DFT results

r²SCAN predicts that La₂NiPN in P2₁/m, #11 has a field gradient Vzz (N) of 0.73 ×10²¹ V/m², a field gradient's asymmetry (N) of 0.16, a quadrupole coupling size (N) of 0.358 MHz and a highest NQR line (N) of 0.283 MHz.

r2SCAN+rVV10 predicts that Ta₄MoS₁₀ in Cm, #8 has a field gradient Vzz (Mo) of -6.43 ×10²¹ V/m², a field gradient's asymmetry (Mo) of 0.92, a quadrupole coupling size (Mo) of 3.42 MHz and a highest NQR line (Mo) of 0.916 MHz.

r²SCAN predicts that BiCdS₂Cl in Pnma, #62 has a field gradient Vzz (Cl) of -7.22 ×10²¹ V/m², a field gradient's asymmetry (Cl) of 0.38, a quadrupole coupling size (Cl) of 14.3 MHz and a highest NQR line (Cl) of 7.30 MHz.

r²SCAN gives CaInGa₆ in Pmm2, #25 a field gradient Vzz (Ca) of 1.02 ×10²¹ V/m², a field gradient's asymmetry (Ca) of 0.25, a quadrupole coupling size (Ca) of 1.00 MHz, a highest NQR line (Ca) of 0.213 MHz, a field gradient Vzz (In) of 3.08 ×10²¹ V/m² and a field gradient's asymmetry (In) of 0.60.

r²SCAN predicts that HfTiCSe in P3̄m1, #164 has a field gradient Vzz (Hf) of 3.83 ×10²¹ V/m², a field gradient's asymmetry (Hf) of 0.00, a quadrupole coupling size (Hf) of 312 MHz, a highest NQR line (Hf) of 66.8 MHz, a field gradient Vzz (Ti) of 1.41 ×10²¹ V/m² and a field gradient's asymmetry (Ti) of 0.00.

r²SCAN predicts that HfV₂Ru₅B₂ in P4/mbm, #127 has a field gradient Vzz (Hf) of -2.86 ×10²¹ V/m², a field gradient's asymmetry (Hf) of 0.10, a quadrupole coupling size (Hf) of 233 MHz, a highest NQR line (Hf) of 49.8 MHz, a field gradient Vzz (V) of 1.43 ×10²¹ V/m² and a field gradient's asymmetry (V) of 0.84.

r2SCAN+U gives Cs₃UCl₈ in P6₃mc, #186 a field gradient Vzz (Cs) of -5.65 ×10²¹ V/m², a field gradient's asymmetry (Cs) of 0.04, a quadrupole coupling size (Cs) of 0.468 MHz and a highest NQR line (Cs) of 0.100 MHz.

r2SCAN+U predicts that PbNi(SO4)2 in C2/m has a field gradient Vzz (Pb) of -19.5 ×10²¹ V/m², a field gradient's asymmetry (Pb) of 0.16, a field gradient Vzz (Ni) of -1.84 ×10²¹ V/m², a field gradient's asymmetry (Ni) of 0.15, a quadrupole coupling size (Ni) of 7.21 MHz and a highest NQR line (Ni) of 3.62 MHz.

r²SCAN predicts that Hf3Zr3Al2 in R32 has a field gradient Vzz (Hf) of 26.5 ×10²¹ V/m², a field gradient's asymmetry (Hf) of 0.00, a quadrupole coupling size (Hf) of 2156 MHz, a highest NQR line (Hf) of 462 MHz, a field gradient Vzz (Zr) of 12.8 ×10²¹ V/m² and a field gradient's asymmetry (Zr) of 0.00.

r2SCAN+rVV10 predicts that InSnTe₂ in R3̄m, #166 has a field gradient Vzz (In) of 0.10 ×10²¹ V/m², a field gradient's asymmetry (In) of 0.00, a quadrupole coupling size (In) of 1.82 MHz, a highest NQR line (In) of 0.303 MHz, a field gradient Vzz (Sn) of -0.62 ×10²¹ V/m² and a field gradient's asymmetry (Sn) of 0.00.

r2SCAN+rVV10 predicts that C₂₂H₂₂Cl₂S₂ in P1̄, #2 has a field gradient Vzz (S) of 16.8 ×10²¹ V/m², a field gradient's asymmetry (S) of 0.77, a quadrupole coupling size (S) of 28.2 MHz, a highest NQR line (S) of 15.4 MHz, a field gradient Vzz (Cl) of 35.1 ×10²¹ V/m² and a field gradient's asymmetry (Cl) of 0.13.

r2SCAN+U predicts that TlMn2SnO6 in P1 has a field gradient Vzz (Tl) of 18.1 ×10²¹ V/m², a field gradient's asymmetry (Tl) of 0.07, a field gradient Vzz (Sn) of 6.33 ×10²¹ V/m² and a field gradient's asymmetry (Sn) of 0.31.

r2SCAN+rVV10 gives Na₃Ba₂SrAs₂P in Amm2, #38 a field gradient Vzz (Ba) of 10.6 ×10²¹ V/m², a field gradient's asymmetry (Ba) of 0.07, a quadrupole coupling size (Ba) of 60.2 MHz, a highest NQR line (Ba) of 30.1 MHz, a field gradient Vzz (Sr) of 5.04 ×10²¹ V/m² and a field gradient's asymmetry (Sr) of 0.05.

r2SCAN+rVV10 gives ordered Mg₀.₅Zn₀.₅Se in Pnma, #62 a field gradient Vzz (Mg) of 1.14 ×10²¹ V/m², a field gradient's asymmetry (Mg) of 0.46, a quadrupole coupling size (Mg) of 5.51 MHz, a highest NQR line (Mg) of 1.59 MHz, a field gradient Vzz (Zn) of 2.26 ×10²¹ V/m² and a field gradient's asymmetry (Zn) of 0.84.

r²SCAN gives Rb2ZrF6 in Cmcm a field gradient Vzz (Rb) of 2.06 ×10²¹ V/m², a field gradient's asymmetry (Rb) of 0.31, a quadrupole coupling size (Rb) of 6.65 MHz, a highest NQR line (Rb) of 3.38 MHz, a field gradient Vzz (Zr) of -9.05 ×10²¹ V/m² and a field gradient's asymmetry (Zr) of 0.83.

r²SCAN predicts that Sr₃Pt₈Bi in R3m, #160 has a field gradient Vzz (Bi) of 8.67 ×10²¹ V/m², a field gradient's asymmetry (Bi) of 0.00, a quadrupole coupling size (Bi) of 88.5 MHz and a highest NQR line (Bi) of 14.7 MHz.

r2SCAN+U gives NaSr₂PuO₆ in P2₁/c, #14 a field gradient Vzz (Na) of -0.28 ×10²¹ V/m², a field gradient's asymmetry (Na) of 0.57, a quadrupole coupling size (Na) of 0.702 MHz, a highest NQR line (Na) of 0.369 MHz, a field gradient Vzz (Sr) of -4.63 ×10²¹ V/m² and a field gradient's asymmetry (Sr) of 0.43.

r2SCAN+rVV10 predicts that 3R-WS₂ in R3m, #160 has a field gradient Vzz (W) of -17.5 ×10²¹ V/m² and a field gradient's asymmetry (W) of 0.00.

r²SCAN predicts that NbPd₅Al in P4/mmm, #123 has a field gradient Vzz (Nb) of 2.73 ×10²¹ V/m², a field gradient's asymmetry (Nb) of 0.00, a quadrupole coupling size (Nb) of 21.1 MHz, a highest NQR line (Nb) of 3.52 MHz, a field gradient Vzz (Al) of -0.28 ×10²¹ V/m² and a field gradient's asymmetry (Al) of 0.00.

r²SCAN predicts that Zr₂Ta₄C₃P₃ in C2/c, #15 has a field gradient Vzz (Zr) of -3.15 ×10²¹ V/m², a field gradient's asymmetry (Zr) of 0.40, a quadrupole coupling size (Zr) of 13.4 MHz and a highest NQR line (Zr) of 3.91 MHz.

r²SCAN predicts that Mg₂PdPt₆ in P4₂/mnm, #136 has a field gradient Vzz (Mg) of 0.41 ×10²¹ V/m², a field gradient's asymmetry (Mg) of 0.19, a quadrupole coupling size (Mg) of 1.95 MHz, a highest NQR line (Mg) of 0.581 MHz, a field gradient Vzz (Pd) of -5.39 ×10²¹ V/m² and a field gradient's asymmetry (Pd) of 0.89.

r2SCAN+U+rVV10 gives K2LiVBr6 in C2/m a field gradient Vzz (K) of 0.72 ×10²¹ V/m², a field gradient's asymmetry (K) of 0.71, a quadrupole coupling size (K) of 1.05 MHz, a highest NQR line (K) of 0.567 MHz, a field gradient Vzz (Li) of -0.035 ×10²¹ V/m² and a field gradient's asymmetry (Li) of 0.63.

r²SCAN predicts that AgPaVS4 in Imma has a field gradient Vzz (Ag) of -8.52 ×10²¹ V/m², a field gradient's asymmetry (Ag) of 0.02, a field gradient Vzz (V) of -1.47 ×10²¹ V/m², a field gradient's asymmetry (V) of 0.98, a quadrupole coupling size (V) of 1.85 MHz and a highest NQR line (V) of 0.356 MHz.

r2SCAN+rVV10 predicts that Cs₂Sc₂ZrTe₆ in C2/m, #12 has a field gradient Vzz (Cs) of -10.2 ×10²¹ V/m², a field gradient's asymmetry (Cs) of 0.00, a quadrupole coupling size (Cs) of 0.843 MHz, a highest NQR line (Cs) of 0.181 MHz, a field gradient Vzz (Sc) of -0.72 ×10²¹ V/m² and a field gradient's asymmetry (Sc) of 0.05.